HSE06 ΔSCF on r2SCAN geometries predicts that a substitutional S atom next to the Ni interstitial in diamond cubic Si (Fd-3m, #227) (charge 0, atom: Ni with 1 S at 2.17 Å and 5 Si at 2.29 to 2.60 Å, part of the defect) (remark: such values missed their lab check, which had only other elements; one k-point can split like atoms by about 0.3 eV) has a Ni 2p BE shift referenced to the Ni_i defect with charge 0 of 0.24 eV.